First-principles data

| compound | space group | system | functional | remark | result |
|---|---|---|---|---|---|
| CsHIF7 | P-1 | - | r2SCAN meta-GGA | without LO-TO splitting | top optical phonon 2627 cm⁻¹ |
| orthorhombic ZnInON | Pca21, orthorhombic | - | r2SCAN meta-GGA | - | elastic constant (C44) 42.1 GPa; elastic constant (C55) 46.3 GPa; elastic constant (C66) 47.4 GPa |
| orthorhombic GeB4O7 | Pmn21, orthorhombic | - | r2SCAN meta-GGA | - | rms displacement along one axis at 0 K (Ge) 0.040 Å; rms displacement along one axis at 0 K (B) 0.048 Å; rms displacement along one axis at 0 K (O) 0.048 Å |
| InSb2S4Cl | C2/m | at 300 K | r2SCAN+rVV10 | - | lattice thermal conductivity 1.5 W/(m K); isotopically pure lattice thermal conductivity 1.5 W/(m K); lattice thermal conductivity in 100 nm grains 1.2 W/(m K); lattice thermal diffusivity 0.93 mm²/s; isochoric heat capacity 1.59 MJ/(m³ K); heat capacity weighted anharmonic linewidth percent of frequency 5.4 |